Calculated properties

CoPt3 [R-3m], (11-20) surface, 4.1 Å film / DFT (r2SCAN) / mean nearest-neighbor separation 2.544 Å / vertical distance between the film's topmost and bottommost nuclei 2.607 Å / shortest interatomic distance 2.312 Å
tetragonal FeInCu₂Se₄ (100) [#121], 5.6 Å film / DFT (r2SCAN) / mean nearest-neighbor separation 2.351 Å / vertical distance between the film's topmost and bottommost nuclei 5.288 Å / shortest interatomic distance 2.259 Å
monoclinic Pd₂Te₂SeS (100) [#4], 6.1 Å film / DFT-PBEsol / mean nearest-neighbor separation 2.412 Å / vertical distance between the film's topmost and bottommost nuclei 4.263 Å / shortest interatomic distance 2.297 Å
monoclinic iridium diphosphide (010) [#14], 8.7 Å film / DFT (r2SCAN) / mean nearest-neighbor separation 2.235 Å / vertical distance between the film's topmost and bottommost nuclei 7.376 Å / shortest interatomic distance 2.195 Å
WTaC₂, (112̄0)-oriented slab, about 7 Å thick, with Mo for the outermost Ta / DFT-PBEsol / mean nearest-neighbor separation 2.100 Å / out-of-plane distance between the outermost atoms 5.683 Å / separation between a replacement atom and the closest atom in the rest of the thin film 1.992 Å
ZrNi2Si2 [P4/nmm], (100) surface, 5.7 Å film / DFT (r2SCAN) / mean nearest-neighbor separation 2.354 Å / vertical distance between the film's topmost and bottommost nuclei 4.306 Å / shortest interatomic distance 2.214 Å
trigonal Ru₂CaO₆ (112̄0) [#162], 5.2 Å film / DFT (r2SCAN) / mean nearest-neighbor separation 1.866 Å / vertical distance between the film's topmost and bottommost nuclei 4.339 Å / shortest interatomic distance 1.741 Å
orthorhombic Sn₂Ti (010) [#70], 9.7 Å film / DFT (r2SCAN) / mean nearest-neighbor separation 2.805 Å / vertical distance between the film's topmost and bottommost nuclei 8.294 Å / shortest interatomic distance 2.708 Å
SrRhF6 [R-3m], (11-20) surface, 7.2 Å film / DFT (r2SCAN) / mean nearest-neighbor separation 1.994 Å / vertical distance between the film's topmost and bottommost nuclei 6.317 Å / shortest interatomic distance 1.873 Å
AlFe₃Ge, (101̄1)-oriented slab, about 8 Å thick (on the ordered crystal's own axes), with In for the outermost Al / DFT-PBEsol / mean nearest-neighbor separation 2.399 Å / out-of-plane distance between the outermost atoms 8.252 Å / separation between a replacement atom and the closest atom in the rest of the thin film 2.578 Å
tetragonal IrHf₄As (101) [#124], 6.3 Å film / DFT (r2SCAN) / mean nearest-neighbor separation 2.668 Å / vertical distance between the film's topmost and bottommost nuclei 4.896 Å / shortest interatomic distance 2.599 Å
Ca2CdAsSb [Cmc21], (100) surface, 6.6 Å film / hybrid DFT (HSE06) / mean nearest-neighbor separation 2.803 Å / vertical distance between the film's topmost and bottommost nuclei 5.054 Å / shortest interatomic distance 2.620 Å
cubic AlIrTcTa (110) [#216], 13.1 Å film / DFT (r2SCAN) / mean nearest-neighbor separation 2.627 Å / vertical distance between the film's topmost and bottommost nuclei 11.15 Å / shortest interatomic distance 2.561 Å
rhombohedral In₂AgSr (112̄0) [#166], 9.3 Å film / DFT (r2SCAN) / mean nearest-neighbor separation 2.973 Å / vertical distance between the film's topmost and bottommost nuclei 7.319 Å / shortest interatomic distance 2.818 Å
tetragonal Ag₂KSbSe₄ (100) [#121], 14.0 Å film / hybrid DFT (HSE06) (remark: doubtful: the cells may differ in a second way, such as a distortion that only some of them made, so their differences needn't come from the stated change) / mean nearest-neighbor separation 2.626 Å
vanadium dioxide(R), (001)-oriented surface, 7.0 Å film / DFT (r2SCAN) (remark: doubtful) / mean nearest-neighbor separation 1.835 Å / vertical distance between the film's topmost and bottommost nuclei 5.637 Å / shortest interatomic distance 1.790 Å
MnCo5 [P4/mmm], (110) surface, 3.4 Å film / DFT-PBEsol / mean nearest-neighbor separation 2.356 Å / vertical distance between the film's topmost and bottommost nuclei 2.099 Å / shortest interatomic distance 2.324 Å
tetragonal GaZn₂AgS₄ (100) [#121], 5.5 Å film / hybrid DFT (HSE06) / mean nearest-neighbor separation 2.248 Å / vertical distance between the film's topmost and bottommost nuclei 5.602 Å / shortest interatomic distance 2.190 Å
Al2Se3 [P3m1], sheet, 2 layers / r2SCAN+D3(BJ) / mean nearest-neighbor separation 2.396 Å / out-of-plane distance between the outermost atoms 15.74 Å / mean layer spacing 9.544 Å
trigonal Cu₅Ni (101̄0) [#164], 6.5 Å film / DFT (r2SCAN) / mean nearest-neighbor separation 2.445 Å / vertical distance between the film's topmost and bottommost nuclei 5.682 Å / shortest interatomic distance 2.410 Å
tetragonal CuHf₃ (110) [#123], 6.6 Å film / DFT (r2SCAN) / mean nearest-neighbor separation 2.792 Å / vertical distance between the film's topmost and bottommost nuclei 4.339 Å / shortest interatomic distance 2.703 Å
trigonal Ga₂AgPd₂Sc (112̄0) [#164], 8.8 Å film / DFT (r2SCAN) / mean nearest-neighbor separation 2.622 Å / vertical distance between the film's topmost and bottommost nuclei 6.725 Å / shortest interatomic distance 2.513 Å
orthorhombic Rh₆Mg₅Si (010) [#65], 19.3 Å film / DFT (r2SCAN) / mean nearest-neighbor separation 2.559 Å / vertical distance between the film's topmost and bottommost nuclei 17.77 Å / shortest interatomic distance 2.430 Å
monoclinic Cu₂SbTe₃ (010) [#9], 22.0 Å film / DFT (r2SCAN) / mean nearest-neighbor separation 2.585 Å / vertical distance between the film's topmost and bottommost nuclei 19.56 Å / shortest interatomic distance 2.478 Å
monoclinic Bi₅Sn₂Sr₄ (001) [#10], 9.9 Å film / DFT (r2SCAN) / mean nearest-neighbor separation 3.170 Å / vertical distance between the film's topmost and bottommost nuclei 7.938 Å / shortest interatomic distance 2.967 Å
hexagonal PtYP (112̄0) [#187], 10.2 Å film / DFT (r2SCAN) / mean nearest-neighbor separation 2.541 Å / vertical distance between the film's topmost and bottommost nuclei 8.465 Å / shortest interatomic distance 2.316 Å
inverse Heusler AlCoFe₂ (110), 9.9 Å film / DFT-PBEsol / mean nearest-neighbor separation 2.396 Å / vertical distance between the film's topmost and bottommost nuclei 8.222 Å / shortest interatomic distance 2.368 Å
Y2CoZn [P4/mmm], (110) surface, 9.6 Å film / DFT-PBEsol / mean nearest-neighbor separation 2.734 Å / vertical distance between the film's topmost and bottommost nuclei 7.269 Å / shortest interatomic distance 2.593 Å
trigonal Os₂SrO₆ (101̄1) [#162], 13.6 Å film / DFT (r2SCAN) / mean nearest-neighbor separation 1.952 Å / vertical distance between the film's topmost and bottommost nuclei 12.48 Å / shortest interatomic distance 1.752 Å
HfTaVC2 [R3m], (11-20) surface, 4.7 Å film / DFT (r2SCAN) / mean nearest-neighbor separation 2.037 Å / vertical distance between the film's topmost and bottommost nuclei 3.181 Å / shortest interatomic distance 1.947 Å
tetragonal Sr₂SbBr (110) [#141], 9.2 Å film / hybrid DFT (HSE06) / mean nearest-neighbor separation 3.098 Å / vertical distance between the film's topmost and bottommost nuclei 7.208 Å / shortest interatomic distance 3.067 Å
CaAu2Zn5 [Immm], (100) surface, 9.5 Å film / DFT (r2SCAN) / mean nearest-neighbor separation 2.626 Å / vertical distance between the film's topmost and bottommost nuclei 7.607 Å / shortest interatomic distance 2.545 Å